ZnTe in P63mc, #186, holes; r²SCAN + SOC; Seebeck coefficient (1e+18 cm⁻³ doping, 600 K): 543 μV/K; Seebeck coefficient (1e+19 cm⁻³ doping, 600 K): 346 μV/K; Seebeck coefficient (1e+20 cm⁻³ doping, 600 K): 164 μV/K; Seebeck coefficient (1e+21 cm⁻³ doping, 600 K): 50 μV/K
Ag2BeSiSe4 in I-4, #82, holes; r²SCAN + SOC; Seebeck coefficient (1e+18 cm⁻³ doping, 600 K): 752 μV/K; Seebeck coefficient (1e+19 cm⁻³ doping, 600 K): 554 μV/K; Seebeck coefficient (1e+20 cm⁻³ doping, 600 K): 358 μV/K; Seebeck coefficient (1e+21 cm⁻³ doping, 600 K): 171 μV/K
BaAu2SiS4 in I222, #23, electron carriers; HSE06 + SOC; Seebeck coefficient (1e+18 cm⁻³ doping, 600 K): -446 μV/K; Seebeck coefficient (1e+19 cm⁻³ doping, 600 K): -253 μV/K; Seebeck coefficient (1e+20 cm⁻³ doping, 600 K): -96 μV/K
Y2AgCuO4 in P-6m2, #187, holes; r²SCAN + SOC; Seebeck coefficient (1e+18 cm⁻³ doping, 600 K): 795 μV/K; Seebeck coefficient (1e+19 cm⁻³ doping, 600 K): 597 μV/K; Seebeck coefficient (1e+20 cm⁻³ doping, 600 K): 398 μV/K; Seebeck coefficient (1e+21 cm⁻³ doping, 600 K): 194 μV/K
MgZnSe2 in Pmn21, #31, electron carriers; r²SCAN + SOC; Seebeck coefficient (1e+18 cm⁻³ doping, 600 K): -365 μV/K; Seebeck coefficient (1e+19 cm⁻³ doping, 600 K): -180 μV/K; Seebeck coefficient (1e+20 cm⁻³ doping, 600 K): -56 μV/K
Ba3PdAl10O20 in C2/m, electrons; HSE06 + SOC (remark: The electrons are so heavy that they may hop rather than move in bands, which the calculation assumes); Seebeck coefficient (1e+18 cm⁻³ doping, 600 K): -753 μV/K; Seebeck coefficient (1e+19 cm⁻³ doping, 600 K): -554 μV/K; Seebeck coefficient (1e+20 cm⁻³ doping, 600 K): -355 μV/K; Seebeck coefficient (1e+21 cm⁻³ doping, 600 K): -148 μV/K
Ca3SeO6 in R-3, holes; r²SCAN + SOC; Seebeck coefficient (1e+18 cm⁻³ doping, 600 K): 823 μV/K; Seebeck coefficient (1e+19 cm⁻³ doping, 600 K): 625 μV/K; Seebeck coefficient (1e+20 cm⁻³ doping, 600 K): 426 μV/K; Seebeck coefficient (1e+21 cm⁻³ doping, 600 K): 230 μV/K
LaAlO3 in I4/mcm, #140, holes; r²SCAN + SOC; Seebeck coefficient (1e+18 cm⁻³ doping, 600 K): 832 μV/K; Seebeck coefficient (1e+19 cm⁻³ doping, 600 K): 634 μV/K; Seebeck coefficient (1e+20 cm⁻³ doping, 600 K): 436 μV/K; Seebeck coefficient (1e+21 cm⁻³ doping, 600 K): 246 μV/K
cubic CsPbF3, holes; HSE06 + SOC; Seebeck coefficient (1e+18 cm⁻³ doping, 600 K): 444 μV/K; Seebeck coefficient (1e+19 cm⁻³ doping, 600 K): 252 μV/K; Seebeck coefficient (1e+20 cm⁻³ doping, 600 K): 94 μV/K
AgCd2GaSe4 in I-42m, #121, holes; r²SCAN + SOC (remark: The undoped crystal's own electrons and holes change the coefficient by 10 μV/K or more up to 10¹⁸ per cm³ at 900 K, and the second set's often at heavier doping and lower temperature too. Those values hang on the gap, and on giving electrons and holes the same relaxation time. r2SCAN usually makes a gap too narrow. HSE06 gives these bands a gap of 1.39 eV); Seebeck coefficient (1e+18 cm⁻³ doping, 600 K): 628 μV/K; Seebeck coefficient (1e+19 cm⁻³ doping, 600 K): 432 μV/K; Seebeck coefficient (1e+20 cm⁻³ doping, 600 K): 250 μV/K; Seebeck coefficient (1e+21 cm⁻³ doping, 600 K): 116 μV/K
zircon-type YAsO4, holes; HSE06 + SOC; Seebeck coefficient (1e+18 cm⁻³ doping, 600 K): 832 μV/K; Seebeck coefficient (1e+19 cm⁻³ doping, 600 K): 634 μV/K; Seebeck coefficient (1e+20 cm⁻³ doping, 600 K): 436 μV/K; Seebeck coefficient (1e+21 cm⁻³ doping, 600 K): 244 μV/K
Ge2SeS in Pmc21, #26, holes; HSE06 + SOC; Seebeck coefficient (1e+18 cm⁻³ doping, 600 K): 642 μV/K; Seebeck coefficient (1e+19 cm⁻³ doping, 600 K): 445 μV/K; Seebeck coefficient (1e+20 cm⁻³ doping, 600 K): 259 μV/K; Seebeck coefficient (1e+21 cm⁻³ doping, 600 K): 110 μV/K